Calculated properties

formula & case & method & remark & segregation energy from the film's middle (negative if favorable) [eV per La] \\
\hline
vacuum-separated Hf$_{0.5}$Zr$_{0.5}$O$_2$ ($\bar{1}$11) slab containing 6 cation layers and constructed from the monoclinic structure (space group P21/c) & Hf and Zr in alternate planes, with 2 H2O taken up on each face, doped with 1 La for Hf and 1 interstitial H per 44 Å² cell, dopants in the second cation layer at the face with the higher vacuum level before doping & r2SCAN+rVV10 & this method missed its lab check & 0.010 \\